First-principles data

We ran r2SCAN on the (100) surface of BaAg2Sn2 (I4/mmm) (4.8 Å film) and found that its mean distance to the nearest neighbour is 2.909 Å, its distance between the film's outermost nuclei is 2.868 Å and its shortest distance between two atoms is 2.795 Å. When a (100) film of ScAu8Ag2 (about 14 Å thick (on the ordered crystal's own axes), with Zn for the outermost Ag) is calculated with PBEsol, the mean distance to the nearest neighbour is 2.744 Å, the height between the outermost atoms is 12.71 Å and the distance from a replaced site to the nearest atom of the rest of the film is 2.568 Å.